When the gas-phase ion-pair formation e⁻ + nPrNH2 → CH3CH2CH2NH⁺ (rearranged) + H⁻ + e⁻ (parent molecule: propylamine) is calculated with r2SCAN-D4//ωB97X-D3(BJ) (remark: not checked against measurements), the thermochemical threshold at 0 K is 8.62 eV.
We ran r2SCAN-D4//ωB97X-D3(BJ) on the gas-phase dissociative ionization e⁻ + Si(SiMe3)F3 → Si(SiMe3)F2⁺ + F + 2 e⁻ (remark: not checked against measurements) and found that its thermochemical threshold at 0 K is 13.56 eV.
We ran r2SCAN-D4//ωB97X-D3(BJ) on non-resonant production of the fragment ion pair Zn⁺ + OAc⁻ by electron impact on gaseous Zn(OAc) (remark: not checked against measurements) and found that its thermochemical threshold at 0 K is 8.53 eV.
When the gas-phase dissociative ionization e⁻ + mmp → CH3OCH2C(O)CH3⁺ + CH3 + 2 e⁻ (parent molecule: 1-methoxy-2-methyl-2-propoxyl radical) is calculated with B2GP-PLYP-D3(BJ)//ωB97X-D3(BJ) (remark: not checked against measurements), the thermochemical threshold at 0 K is 8.99 eV.
When the gas-phase dissociative ionization e⁻ + LaH2(OH) → LaH(OH) + H⁺ + 2 e⁻ is calculated with ωB97M-V//ωB97X-D3(BJ) (remark: not checked against measurements), the thermochemical threshold at 0 K is 16.41 eV.
When the gas-phase dissociative ionization e⁻ + ZrCpF3 → ZrF3 + Cp⁺ + 2 e⁻ is calculated with PBE0-D3(BJ)//ωB97X-D3(BJ) (remark: not checked against measurements), the thermochemical threshold at 0 K is 12.34 eV.
We ran PBE0-D3(BJ)//ωB97X-D3(BJ) on the gas-phase dissociative ionization e⁻ + Pt(CO)2(NCMe) → Pt(CO)(NCMe)⁺ + CO + 2 e⁻ (NCMe: acetonitrile) (remark: not checked against measurements) and found that its thermochemical threshold at 0 K is 8.55 eV.
When the gas-phase dissociative electron attachment e⁻ + Nb(NtBu)(NEt2) → Nb(NtBu) + NEt2⁻ is calculated with ωB97M-V//ωB97X-D3(BJ) (remark: not checked against measurements; a ground state's spin is unsure), the thermochemical threshold at 0 K is 2.65 eV.
When dissociative ionization of gaseous BF2(NH2) by electron impact to give BF2 + NH2⁺ + 2 e⁻ is calculated with B2GP-PLYP-D3(BJ)//ωB97X-D3(BJ) (remark: not checked against measurements), the thermochemical threshold at 0 K is 16.84 eV.
When H-atom loss on electron ionization of gaseous CF2=CH (products: CF2C⁺ + H + 2 e⁻) (parent molecule: 2,2-difluorovinyl radical) is calculated with r2SCAN-D4//ωB97X-D3(BJ) (remark: not checked against measurements), the thermochemical threshold at 0 K is 15.30 eV.
We ran CCSD(T)//ωB97X-D3(BJ) on fragmentation of a free RuBr molecule into the Ru⁻ anion and atomic bromine upon electron capture (remark: not checked against measurements; an atom's spin-orbit lowering may be too small) and found that its thermochemical threshold at 0 K is 2.15 eV.
We ran B2GP-PLYP-D3(BJ)//ωB97X-D3(BJ) on the gas-phase dissociative electron attachment e⁻ + HfCp(NH2) → Hf(NH2) + Cp⁻ (remark: not checked against measurements) and found that its thermochemical threshold at 0 K is 2.58 eV.
When the gas-phase ion-pair formation e⁻ + Rh(PF3)3 → Rh(PF3)2⁺ + PF3⁻ + e⁻ is calculated with B2GP-PLYP-D3(BJ)//ωB97X-D3(BJ) (remark: not checked against measurements), the thermochemical threshold at 0 K is 9.35 eV.
We ran PBE0-D3(BJ)//ωB97X-D3(BJ) on the AlCl(OCH2CF3) + Cl⁻ channel of DEA to gaseous AlCl2(OCH2CF3) (remark: not checked against measurements) and found that its thermochemical threshold at 0 K is 1.44 eV.
When the gas-phase dissociative ionization e⁻ + PMe2(iPr) → PMe2 + iPr⁺ + 2 e⁻ is calculated with PBE0-D3(BJ)//ωB97X-D3(BJ) (remark: not checked against measurements), the thermochemical threshold at 0 K is 10.12 eV.
We ran r2SCAN-D4//ωB97X-D3(BJ) on the gas-phase dissociative electron attachment e⁻ + CHFBr2 → CFBr2⁻ + H (remark: not checked against measurements) and found that its thermochemical threshold at 0 K is 1.57 eV.
When the ion-pair process e⁻ + Si(SiH3)3 → [Si(SiH3)2]⁻ + [SiH3]⁺ + e⁻ (gas phase) is calculated with CCSD(T)//ωB97X-D3(BJ) (remark: not checked against measurements), the thermochemical threshold at 0 K is 8.69 eV.
We ran ωB97M-V//ωB97X-D3(BJ) on the gas-phase dissociative ionization e⁻ + ZrCl3(acac) → ZrCl2(acac) + Cl⁺ + 2 e⁻ (acac: acetylacetonato) (remark: not checked against measurements) and found that its thermochemical threshold at 0 K is 17.30 eV.
We ran CCSD(T)//ωB97X-D3(BJ) on the PbS + S⁻ channel of DEA to gaseous PbS2 (remark: not checked against measurements) and found that its thermochemical threshold at 0 K is -0.33 eV.
When dissociative electron ionisation of an isolated Ta(NH2)5 molecule into Ta(NH2)4⁺, neutral NH2 and 2 outgoing electrons is calculated with r2SCAN-D4//ωB97X-D3(BJ) (remark: not checked against measurements), the thermochemical threshold at 0 K is 8.37 eV.
We ran CCSD(T)//ωB97X-D3(BJ) on the gas-phase ion-pair formation e⁻ + YH2(NH2) → YH2⁺ + NH2⁻ + e⁻ (remark: not checked against measurements) and found that its thermochemical threshold at 0 K is 9.89 eV.
We ran PBE0-D3(BJ)//ωB97X-D3(BJ) on the gas-phase ion-pair formation e⁻ + FeCpH(CO) → FeCpH⁻ + CO⁺ + e⁻ (remark: not checked against measurements) and found that its thermochemical threshold at 0 K is 14.24 eV.
When the gas-phase electron-impact dissociative ionization W(OH) + e⁻ → W⁺ + OH + 2e⁻ is calculated with B2GP-PLYP-D3(BJ)//ωB97X-D3(BJ) (remark: not checked against measurements; a ground state's spin is unsure), the thermochemical threshold at 0 K is 12.16 eV.
We ran ωB97M-V//ωB97X-D3(BJ) on the gas-phase dissociative ionization e⁻ + MoCl4(OiPr) → MoCl4⁺ + OiPr + 2 e⁻ (remark: not checked against measurements) and found that its thermochemical threshold at 0 K is 11.30 eV.